First-principles data

[Quantum ESPRESSO (PBE, unrelaxed)] AgMg (B2) at Mg richness 0: γ_avg = 0.832 J/m2, percentage of {100} facets = 6.41 %, fraction of the surface made up of the dominant crystal faces = 93.6 %
[our DFT code (PBE, five facets)] TaMo (B2) at Mo richness 0.5: γ_avg = 2.79 J/m2, spread in electron work function (EWF) = 344 meV, average surface stress = 2.47 N/m
[our DFT code (PBE, five facets)] ZrOs (B2) at Os richness 0.1: γ_avg = 1.62 J/m2, percentage of {100} facets = 29.0 %, mean work function = 3.34 eV
[PBE] NbMo (B2) at molybdenum richness 1: γ_avg = 2.67 J/m2, spread in electron work function (EWF) = 318 meV, average surface stress = 2.36 N/m
[VASP (PBEsol)] RuAl (B2) at Al richness 1: γ_avg = 1.49 J/m2, percentage of {100} facets = 91.1 %, spread in electron work function (EWF) = 13 meV, average surface stress = -1.67 N/m
[our DFT code (PBE, five facets)] TiOs (B2) at Os richness 0: γ_avg = 1.80 J/m2, fraction of the surface made up of the dominant crystal faces = 57.9 %, average surface stress = 1.46 N/m
[VASP (PBEsol)] NbRe (B2) at rhenium richness 0: γ_avg = 2.39 J/m2, spread in electron work function (EWF) = 265 meV, average surface stress = 0.970 N/m
[VASP (PBEsol)] L1_2-ordered Au3Pd with Pd richness of 0.05: γ_avg = 0.910 J/m2, fraction of the surface made up of the dominant crystal faces = 83.6 %, mean work function = 5.36 eV
[PBE] TiRu (B2) at ruthenium richness 0.02: γ_avg = 1.87 J/m2, spread in electron work function (EWF) = 134 meV
[Quantum ESPRESSO (PBE, unrelaxed)] ScIr (B2) at Ir richness 0.8: γ_avg = 1.80 J/m2, percentage of {100} facets = 10.7 %, mean work function = 3.41 eV
[VASP (PBEsol)] TaC (B1) at carbon richness 0.26: γ_avg = 1.86 J/m2, fraction of the surface made up of the dominant crystal faces = 97.7 %, average surface stress = 5.25 N/m
[PBE] L1_2-ordered Rh3Ta with Ta richness of 0.45: γ_avg = 2.49 J/m2, spread in electron work function (EWF) = 245 meV, average surface stress = 1.51 N/m